Calculated properties

Crystal  Space group  Case  Method  Remark  Result
Ag-decorated (11-23)[1-100] symmetric tilt grain boundary in hcp Ru  -  substitutional (Ru replaced), solute loading 3.63 atoms per nm²  r²SCAN  -  minimum Ag-Ru internuclear distance 2.71 Å; Bader-analysis charge state of the silver solute (negative = electrons gained) -0.06 e; change in grain boundary normal expansion with respect to the clean boundary 0.07 Å
ferroelectric Pca2_1 Hf$_{0.5}$Zr$_{0.5}$O$_{2}$(001) film sandwiched between Ti-terminated TiN(111) electrodes under short-circuit conditions  -  8 cation planes thick, ordered alloy, rock-salt TiN strained to fit the film, abrupt single-domain model, polarization counted from cubic fluorite, with 1/2 O removed and 1/2 F added for each outermost cation at its top interface, polarized away from the top interface, at the interface that the polarization points away from  r2SCAN+rVV10  not checked against measurements; the film became distorted at an interface  density of atomic contacts across the interface between film-side O and electrode-side Ti 11.4 per nm²; d$_{min}$(O_film–Ti_electrode) 2.03 Å; average O(film)–Ti(electrode) contact distance 2.12 Å; density of atomic contacts across the interface between film-side F and electrode-side Ti 6.3 per nm²; d$_{min}$(F_film–Ti_electrode) 2.03 Å; average F(film)–Ti(electrode) contact distance 2.18 Å
freestanding (110)-oriented tetragonal Hf$_{0.5}$Zr$_{0.5}$O$_{2}$ (P42/nmc) thin film with a thickness of 12 cation layers  -  3.6 x 3.6 x 5.2 Å reference cell for hkl, interleaved Hf and Zr planes, uncovered surfaces  r2SCAN+rVV10  this method missed its lab check; it may have no barrier to the lower form; only metastable  percent change in the distance between cation planes 1 and 2 with respect to the bulk (counting inward from each surface and averaging the two) 5.1 %; percent change in the distance between cation planes 2 and 3 with respect to the bulk (counting inward from each surface and averaging the two) 4.6 %; percent change in the distance between cation planes 3 and 4 with respect to the bulk (counting inward from each surface and averaging the two) 1.8 %; percent change in the distance between cation planes 4 and 5 with respect to the bulk (counting inward from each surface and averaging the two) 1.2 %; percent change in the distance between cation planes 5 and 6 with respect to the bulk (counting inward from each surface and averaging the two) 0.1 %; percent change in the distance between cation planes 6 and 7 with respect to the bulk (counting inward from each surface and averaging the two) 0.1 %
1T-hafnium disulphide  P-3m1, no. 164  interstitial gold  G0W0@r2SCAN + r2SCAN+rVV10 relaxation energies  not converged with the cell's size; a lower state may be missing; spin-orbit coupling matters here, and is left out; less sure for a partly filled d or f shell; a charge may not be stable; not checked against measurements  (+3/+2) defect level above the top of the valence band 0.41 eV